DFT results

crystal & space group & system & method & remark & result \\
\hline
Ta$_2$C & P$\bar{3}$m1 & La diffusion by exchange with a vacancy, Ta-site substitutional–vacancy pair, vacancy also on the Ta site & optB86b-vdW on r²SCAN geometries & not checked against measurements; activation energies built on it missed their lab check & migration barrier within the (001) plane 4.75 eV; upper bound on the migration barrier for three-dimensional diffusion 6.88 eV; peak energy of the highest impurity–vacancy exchange step, measured from the most strongly bound impurity–vacancy pair 4.75 eV \\
Ti5Si3 & P63/mcm & Nb migration by the vacancy mechanism, on Ti's site, paired with a vacancy of Ti & RPBE on r²SCAN geometries & not checked against measurements; activation energies built on it missed their lab check & migration barrier E$_m$ (∥ [001]) 2.88 eV; upper bound on the migration barrier for three-dimensional diffusion 3.45 eV; peak energy of the highest impurity–vacancy exchange step, measured from the most strongly bound impurity–vacancy pair 1.91 eV \\
Ni$_2$Al$_3$ & P$\bar{3}$m1 & In diffusion by exchange with a vacancy, Al-site substitutional–vacancy pair, vacancy also on the Al site & optB86b-vdW on r²SCAN geometries & not checked against measurements; an upper bound; activation energies built on it missed their lab check & migration barrier within the (001) plane 1.06 eV; upper bound on the migration barrier for three-dimensional diffusion 1.51 eV; peak energy of the highest impurity–vacancy exchange step, measured from the most strongly bound impurity–vacancy pair 0.56 eV \\
NbSi$_2$ & P6$_2$22 & interstitial Zn ($\mathrm{Zn_{i}}$) diffusion & r²SCAN & not checked against measurements & migration barrier E$_m$ (∥ [100]) 0.79 eV; E$_m$ (3D) 1.18 eV; solution energy at the highest saddle point, relative to bulk Zn 4.03 eV \\
NbB$_2$ & P6/mmm & Sc diffusion by exchange with a vacancy, Nb-site substitutional–vacancy pair, vacancy also on the Nb site & RPBE on r²SCAN geometries & not checked against measurements; activation energies built on it missed their lab check & migration barrier within the (001) plane 6.01 eV; upper bound on the migration barrier for three-dimensional diffusion 8.36 eV; peak energy of the highest impurity–vacancy exchange step, measured from the most strongly bound impurity–vacancy pair 5.09 eV \\
TiN & Fm$\bar{3}$m & interstitial Be ($\mathrm{Be_{i}}$) diffusion & RPBE on r²SCAN geometries & not checked against measurements & E$_m$ (3D) 1.86 eV; solution energy at the highest saddle point, relative to bulk Be 5.51 eV \\
ZrN & Fm$\bar{3}$m & interstitial In ($\mathrm{In_{i}}$) diffusion & r²SCAN & not checked against measurements & E$_m$ (3D) 2.76 eV; solution energy at the highest saddle point, relative to bulk In 14.96 eV; ΔE (true interstitial − most stable form, on a host atom's site) 2.17 eV; diffusion barrier between interstitial sites, excluding paths that rest on a host atom's site 0.59 eV \\
W & Pm$\bar{3}$n & Ta diffusion by exchange with a vacancy, W-site substitutional–vacancy pair, vacancy also on the W site & r²SCAN & not checked against measurements & migration barrier E$_m$ (∥ [100]) 3.28 eV; upper bound on the migration barrier for three-dimensional diffusion 3.40 eV; peak energy of the highest impurity–vacancy exchange step, measured from the most strongly bound impurity–vacancy pair 1.20 eV; solute–vacancy binding energy (positive = attractive) 0.13 eV \\